Si, bismuth at a substitutional site adjacent to tellurium at a substitutional site, spin magnetic moments of 0 and 1 μB in charge states +3 and +2, respectively
functional: HISS
remark: one charge is never the lowest (negative U); the pair isn't bound at some charges; such values missed their lab check
ΔE_rel at q = +3, initial geometry q = +2: 0.23 eV
HR factor, q = +3, starting at the q = +2 geometry: 16
accepting-mode phonon energy ħΩ for charge state +3, along the +3/+2 configuration coordinate: 15 meV
ΔE_rel at q = +2, initial geometry q = +3: 0.16 eV
HR factor, q = +2, starting at the q = +3 geometry: 14
accepting-mode phonon energy ħΩ for charge state +2, along the +3/+2 configuration coordinate: 11 meV

MgO (Fm-3m), vanadium (V, which isn't a vacancy) on Mg's site, net spin 1 μB at charge +2 and 2 μB at charge +1
functional: HISS
remark: such values missed their lab check
ΔE_rel at q = +2, initial geometry q = +1: 1.36 eV
HR factor, q = +2, starting at the q = +1 geometry: 17
accepting-mode phonon energy ħΩ for charge state +2, along the +2/+1 configuration coordinate: 77 meV
ΔE_rel at q = +1, initial geometry q = +2: 1.39 eV
HR factor, q = +1, starting at the q = +2 geometry: 18
accepting-mode phonon energy ħΩ for charge state +1, along the +2/+1 configuration coordinate: 72 meV

tetragonal O3SrTi, nickel atom occupying a titanium lattice site, spin magnetic moments of 0 and 1 μB in charge states 0 and -1, respectively
functional: DD-r2SCAN
remark: one charge is never the lowest (negative U); depends on the cell's size; may include a distortion of the host itself; such values missed their lab check
ΔE_rel at q = 0, initial geometry q = -1: 1.14 eV
HR factor, q = 0, starting at the q = -1 geometry: 32
accepting-mode phonon energy ħΩ for charge state 0, along the 0/-1 configuration coordinate: 30 meV
ΔE_rel at q = -1, initial geometry q = 0: 1.28 eV
HR factor, q = -1, starting at the q = 0 geometry: 32
accepting-mode phonon energy ħΩ for charge state -1, along the 0/-1 configuration coordinate: 34 meV

monoclinic HfO2 (P21/c), C on O's site next to Si on Hf's site, on the O site with 4 Hf neighbours at a mean 2.20 Å, net spin 0 μB at charge +2 and 1 μB at charge +1, in a metastable form at charge +2
functional: HSE06
remark: it has rearranged away from the named sites; one charge is never the lowest (negative U); such values missed their lab check
ΔE_rel at q = +2, initial geometry q = +1: 1.26 eV
HR factor, q = +2, starting at the q = +1 geometry: 33
accepting-mode phonon energy ħΩ for charge state +2, along the +2/+1 configuration coordinate: 33 meV
ΔE_rel at q = +1, initial geometry q = +2: 1.26 eV
HR factor, q = +1, starting at the q = +2 geometry: 34
accepting-mode phonon energy ħΩ for charge state +1, along the +2/+1 configuration coordinate: 31 meV

AlN, germanium atom occupying an aluminum lattice site adjacent to the nitrogen vacancy, spin magnetic moments of 1 and 0 μB in charge states +1 and 0, respectively
functional: HSE06
remark: such values missed their lab check
ΔE_rel at q = +1, initial geometry q = 0: 0.79 eV
HR factor, q = +1, starting at the q = 0 geometry: 16
accepting-mode phonon energy ħΩ for charge state +1, along the +1/0 configuration coordinate: 41 meV
ΔE_rel at q = 0, initial geometry q = +1: 0.82 eV
HR factor, q = 0, starting at the q = +1 geometry: 16
accepting-mode phonon energy ħΩ for charge state 0, along the +1/0 configuration coordinate: 45 meV

α-Al2O3 (R-3c), Sc on Al's site, net spin 0 μB at charge 0 and 1 μB at charge -1
functional: HISS
remark: such values missed their lab check
ΔE_rel at q = 0, initial geometry q = -1: 1.25 eV
HR factor, q = 0, starting at the q = -1 geometry: 15
accepting-mode phonon energy ħΩ for charge state 0, along the 0/-1 configuration coordinate: 78 meV
ΔE_rel at q = -1, initial geometry q = 0: 1.23 eV
HR factor, q = -1, starting at the q = 0 geometry: 15
accepting-mode phonon energy ħΩ for charge state -1, along the 0/-1 configuration coordinate: 76 meV

AsGa, tin atom occupying a gallium lattice site adjacent to the arsenic vacancy, total spin moment of 1 μB in the +1 charge state and 0 μB in the 0 charge state, with a metastable structure in the +1 charge state
functional: HISS
remark: one charge is never the lowest (negative U); such values missed their lab check
ΔE_rel at q = +1, initial geometry q = 0: 0.59 eV
ΔE_rel at q = 0, initial geometry q = +1: 0.64 eV

monoclinic ZrO2 (P21/c), Pd on Zr's site, net spin 0 μB at charge 0 and 1 μB at charge -1
functional: HSE06
remark: such values missed their lab check
ΔE_rel at q = 0, initial geometry q = -1: 1.18 eV
HR factor, q = 0, starting at the q = -1 geometry: 22
accepting-mode phonon energy ħΩ for charge state 0, along the 0/-1 configuration coordinate: 49 meV
ΔE_rel at q = -1, initial geometry q = 0: 1.25 eV
HR factor, q = -1, starting at the q = 0 geometry: 25
accepting-mode phonon energy ħΩ for charge state -1, along the 0/-1 configuration coordinate: 44 meV

rutile GeO2 (P4_2/mnm, No. 136), technetium atom occupying a germanium lattice site, spin magnetic moments of 1 and 2 μB in charge states +2 and +1, respectively
functional: DD-r2SCAN
remark: such values missed their lab check
ΔE_rel at q = +2, initial geometry q = +1: 0.84 eV
HR factor, q = +2, starting at the q = +1 geometry: 12
accepting-mode phonon energy ħΩ for charge state +2, along the +2/+1 configuration coordinate: 64 meV
ΔE_rel at q = +1, initial geometry q = +2: 0.83 eV
HR factor, q = +1, starting at the q = +2 geometry: 11
accepting-mode phonon energy ħΩ for charge state +1, along the +2/+1 configuration coordinate: 65 meV

3C-CSi (F-43m, No. 216), beryllium atom occupying a silicon lattice site, spin magnetic moments of 1 and 0 μB in charge states -1 and -2, respectively
functional: r²SCAN
remark: from an extrapolated curve; such values missed their lab check
ΔE_rel at q = -1, initial geometry q = -2: 0.46 eV
HR factor, q = -1, starting at the q = -2 geometry: 8.0

OZn, indium atom occupying a zinc lattice site adjacent to the oxygen vacancy, total spin moment of 0 μB in the +3 charge state and 1 μB in the +2 charge state, with a metastable structure in the +2 charge state
functional: HISS
remark: one charge is never the lowest (negative U); the pair isn't bound at some charges; such values missed their lab check
ΔE_rel at q = +3, initial geometry q = +2: 1.65 eV

anatase (O2Ti), bismuth atom occupying a titanium lattice site, spin magnetic moments of 1 and 0 μB in charge states 0 and -1, respectively
functional: HISS
remark: one charge is never the lowest (negative U); such values missed their lab check
ΔE_rel at q = 0, initial geometry q = -1: 1.02 eV
HR factor, q = 0, starting at the q = -1 geometry: 17
accepting-mode phonon energy ħΩ for charge state 0, along the 0/-1 configuration coordinate: 54 meV
ΔE_rel at q = -1, initial geometry q = 0: 1.05 eV
HR factor, q = -1, starting at the q = 0 geometry: 18
accepting-mode phonon energy ħΩ for charge state -1, along the 0/-1 configuration coordinate: 53 meV